Calculated properties

[r²SCAN] Y2FeGa6 in Fm-3m: NN Fe–Ga separation = 2.43 Å, NN Y–Ga separation = 3.07 Å
[r²SCAN] Y3Pt4Si2 in C2/m: atomic volume = 19.3 Å³/atom
[r2SCAN shifted to the HSE06 gap] ZnSc2F8 in C2/m: refractive index at 26° from [001] at a wavelength of 589 nm = 1.51, refractive index along the b axis at 589 nm = 1.52, index of refraction at 589 nm along a principal axis tilted 12° from a = 1.56
[r2SCAN+rVV10] VTeI in P21/m: CB effective mass mn* within the layers = 4.6 m_0, electron density-of-states effective mass = 4.7 m_0, Nc at 300 K = 2.6e+20 per cm³, splitting between the lowest CB and the next like-spin CB = 0.00 eV, E_CBM(opposite spin) − E_CBM = 0.66 eV, hole effective mass mp* = 1.4 m_0
[r2SCAN+rVV10] C9H14N4O in P-1: C45 = -1.6 GPa, C46 = 0.8 GPa, C56 = -2.6 GPa
[r2SCAN shifted to the HSE06 gap] GaV3O9 in C2/c: refractive index in the long-wavelength limit = 2.01, ε_inf = 4.04, n at 589 nm = 2.09, static electronic birefringence = 0.036, birefringence (λ = 589 nm) = 0.033, Abbe coefficient = 18
[r²SCAN] ScFeNiAl in F-43m: occupation n_3p per Al atom = 2.7, centre of gravity of the occupied Al 3p states with respect to the Fermi energy = -2.89 eV
[r²SCAN] MoFe in R-3m: occupation n_4d per Mo atom = 5.3, centre of gravity of the occupied Mo 4d states with respect to the Fermi energy = -2.62 eV, occupation n_3d per Fe atom = 6.7, centre of gravity of the occupied Fe 3d states with respect to the Fermi energy = -2.74 eV
[r²SCAN] LaSi3 in Cmcm: real dielectric function ε1(633 nm) = -3.8, imaginary part of the dielectric function at 633 nm = 17
[r²SCAN] MgRuSb in Pnma: atomic volume = 19.1 Å³/atom
[r²SCAN] Bi2ZnF11 in Ibam: unscreened Drude plasma energy = 2.06 eV, minimum unscreened ħω_p over polarizations = 1.41 eV, lowest plasmon energy = 1.43 eV, photon-energy span of the clear window above the plasmon = 1.01 eV, solar absorptance of an opaque sample = 76 %, visible light transmission (VLT) through a 10 nm film = 93 %
[r²SCAN] Rb2SbO(OH)5 in P-1: NN O–H separation = 0.97 Å, NN Sb–O separation = 1.90 Å, NN Rb–O separation = 2.77 Å
[r²SCAN] Y5Ni6 in Cmmm: ε2 at 3 eV excluding the intraband (Drude) term = 12, ε2 at 5 eV excluding the intraband (Drude) term = 5.0
[r²SCAN] Sc3AgIn2 in P4/mmm: ΔHf = -0.45 eV/atom
[r2SCAN + SOC] (PH4)(HI2) in Cm: spin splitting of the valence band = 88 meV, conduction-band spin splitting Δc = 0.00 meV, conduction-band spin-splitting coefficient α = 0.13 eV Å
[r²SCAN] Cs3SrPb2F9 in P-3m1: mh (∥ ab) = 0.88 m_0, c-axis hole mass mh,c = 1.3 m_0
[r²SCAN] Y4PdSn3 in Pmm2: ε2 at 0.5 eV excluding the intraband (Drude) term = 49, ε2 at 0.75 eV excluding the intraband (Drude) term = 42, ε2 at 1 eV excluding the intraband (Drude) term = 23, ε2 at 1.25 eV excluding the intraband (Drude) term = 20, ε2 at 1.5 eV excluding the intraband (Drude) term = 18, ε2 at 2 eV excluding the intraband (Drude) term = 13
[r²SCAN] CsZn2In2F7 in R32: effective mass of electrons in the (001) plane = 0.47 m_0
[r2SCAN+U] Ag2Co2F7 in I41/amd: bare plasma frequency ωpl = 0.66 eV, √⟨v_F²⟩ = 0.71 ×10⁵ m/s, ρλ = 89.5 ×10⁻¹⁶ Ω m², ħω_p,min = 0.56 eV, ħω_p (max) = 0.71 eV, ρ × λ (best axis) = 81.9 ×10⁻¹⁶ Ω m²
[r2SCAN+rVV10] Bi2CuSbSe5 in Cmc21: mean Bader atomic volume of bismuth = 25.4 Å³, mean Bader atomic volume of copper = 14.7 Å³, mean Bader atomic volume of antimony = 22.3 Å³, mean Bader atomic volume of selenium = 29.0 Å³
[r²SCAN] Sr2BiPdO6 in P21/c: real dielectric function ε1(633 nm) = 5.5, imaginary part of the dielectric function at 633 nm = 5.0
[r²SCAN] K4Au8Ga in C2/m: total DOS at the Fermi energy calculated with SOC = 0.24 per eV per atom
[r²SCAN] Sc2Hf4Ga3N3 in C2/c: Sc 3d PDOS at EF (states/eV/Sc atom) = 0.37, Hf 5d PDOS at EF (states/eV/Hf atom) = 0.38, Ga 4s PDOS at EF (states/eV/Ga atom) = 0.019, Ga 4p PDOS at EF (states/eV/Ga atom) = 0.14, N 2p PDOS at EF (states/eV/N atom) = 0.028
[r²SCAN] Y2MgS4 in Pnma: mean Bader atomic volume of yttrium = 14.7 Å³, mean Bader atomic volume of magnesium = 6.3 Å³, mean Bader atomic volume of sulfur = 34.3 Å³
[r2SCAN+rVV10] Y3BiTe2 in Immm: ε2 at 0.5 eV excluding the intraband (Drude) term = 7.9, ε2 at 0.75 eV excluding the intraband (Drude) term = 2.2, ε2 at 1 eV excluding the intraband (Drude) term = 1.3, ε2 at 1.25 eV excluding the intraband (Drude) term = 1.3, ε2 at 1.5 eV excluding the intraband (Drude) term = 1.5, ε2 at 2 eV excluding the intraband (Drude) term = 4.1
[r²SCAN] BaCaPt2Zn2 in P-3m1: ΔHf = -0.78 eV/atom
[HSE06] Cs2AsS5 in P-1: calculated min. direct gap = 3.02 eV, calculated electronic band gap Eg with SOC included = 2.85 eV
[r²SCAN] Ba2Ag3Sn6 in P-62m: C_abs/V of a small sphere in water (400–700 nm) = 13 μm²/μm³, C_abs/V of a small sphere in water (700–1350 nm) = 4.4 μm²/μm³
[r²SCAN] PtCuAgIn in F-43m: ε2 at 3 eV excluding the intraband (Drude) term = 5.2, ε2 at 5 eV excluding the intraband (Drude) term = 5.2
[r²SCAN] RhIrB in P21/m: total DOS at the Fermi energy calculated with SOC = 0.58 per eV per atom, cohesive energy with SOC = 6.21 eV/atom
[r2SCAN+U] Sr3NiScO6 in C2/c: spin splitting between the valence band edges = 0.81 eV, spin splitting between the conduction band edges = 1.54 eV
[HSE06] SrV2SiO8 in P-3: calculated min. direct gap = 4.81 eV, calculated electronic band gap Eg with SOC included = 4.72 eV